compound  space group  method  formation energy from the elements [eV/atom]  lab value
Heusler Au2ZrIn  -  DFT (PBE)  -0.47  -
Cl5 Re1  C2/c, No. 15  r²SCAN+rVV10  -0.83  Cl5 Re1 (MoCl5 type): formation enthalpy = -0.643 eV/atom
vacancy-ordered double perovskite K2SnBr6  Fm-3m, No. 225  vdW-DF-cx  -1.20  K2SnBr6 (phase not stated): formation enthalpy = -1218 kJ/mol (298 K)
Mn1 Ni2 P2  P2_1/m, No. 11  r²SCAN+rVV10  -0.46  -
Cl6 Cr1 Ti1 Tl2  C2, No. 5  r2SCAN meta-GGA  -1.46  -
Hf2 Te6 Th1  R-3, No. 148  r²SCAN+rVV10  -1.08  -
La2 Ni1 O6 Sn1  P2_1/c, No. 14  r2SCAN meta-GGA  -2.70  -
Rb2 Se3 Zr1  Cmcm, No. 63  DFT (PBE)  -1.37  -
Cr1 O6 Os1 Sr2  Fm-3m, No. 225  DFT (PBE)  -2.10  -
Ag7 Ni1 O2  R-3m, No. 166  r2SCAN meta-GGA  -0.31  -
Ba1 Cl4 Mg1  I4_1/a, No. 88  r²SCAN+rVV10  -2.59  -
Al2 La1 Pd2  P4/nmm, No. 129  r2SCAN meta-GGA  -0.89  -
Cs4 F4 Ni1 O1  I4/mmm, No. 139  r²SCAN+U  -2.40  -
Lu3 N1 Zn1  Pm-3m, No. 221  r2SCAN meta-GGA  -0.95  -
Au1 Cl2 Na1  I4/mcm, No. 140  r2SCAN meta-GGA  -1.08  -
Pd1 Y1 Zn1  P-62m, No. 189  r2SCAN meta-GGA  -0.76  -